{"formula": "cubic NiPRh", "sg": "F-43m, no. 216", "xc": "PET-OMat-S (machine-learned potential)", "bulk modulus B [GPa]": 207}
{"formula": "cubic Ni5Ta", "sg": "F-43m, no. 216", "xc": "HSE06 hybrid DFT", "bulk modulus B [GPa]": 239}
{"formula": "tetragonal La2Mg2Pd", "sg": "I4/mmm, no. 139", "xc": "HSE06 hybrid DFT", "bulk modulus B [GPa]": 41}
{"formula": "hexagonal Ga3NiPt2Ti3", "sg": "P-62m, no. 189", "xc": "PET-OMat-S (machine-learned potential)", "bulk modulus B [GPa]": 145}
{"formula": "tetragonal Ca3Sn2Zn", "sg": "P4/mmm, no. 123", "xc": "SevenNet-l3i5 (machine-learned potential)", "bulk modulus B [GPa]": 37}
{"formula": "monoclinic ordered PbSe0.5Te0.25S0.25", "sg": "Cm, no. 8", "xc": "DFT (PBEsol)", "bulk modulus B [GPa]": 52}
{"formula": "monoclinic N2OSiZr", "sg": "Cc, no. 9", "xc": "PET-OMAD-S (machine-learned potential)", "bulk modulus B [GPa]": 148}
{"formula": "trigonal ordered In0.25Ga0.75P0.75Sb0.25", "sg": "P3m1, no. 156", "xc": "PET-MAD-S 1.6 (machine-learned potential)", "bulk modulus B [GPa]": 66}
{"formula": "tetragonal Pt4Zn", "sg": "I4/m, no. 87", "xc": "MACE-MPA-0 (machine-learned potential)", "bulk modulus B [GPa]": 211}
{"formula": "TiPtAg", "sg": "I4mm", "xc": "PET-OMat-S (machine-learned potential)", "bulk modulus B [GPa]": 140}
{"formula": "orthorhombic AsBi2Nb2Ta", "sg": "Imm2, no. 44", "xc": "PET-OMAD-S (machine-learned potential)", "bulk modulus B [GPa]": 130}
{"formula": "orthorhombic ordered Cd0.5Zn0.5S0.75Se0.25", "sg": "Cmm2, no. 35", "xc": "MACE-MPA-0 (machine-learned potential)", "bulk modulus B [GPa]": 56}
{"formula": "tetragonal ordered K0.25Rb0.75AgSe", "sg": "I4mm, no. 107", "xc": "PET-MAD-S 1.6 (machine-learned potential)", "bulk modulus B [GPa]": 28}
{"formula": "La2Cr4Si3GeC2", "sg": "I4mm", "xc": "DFT (PBEsol)", "bulk modulus B [GPa]": 160}
{"formula": "NaSbTe2", "sg": "R3m", "xc": "DFT (PBEsol)", "bulk modulus B [GPa]": 31}
{"formula": "hexagonal MgPdSr", "sg": "P-6m2, no. 187", "xc": "DFT (PBEsol)", "bulk modulus B [GPa]": 41}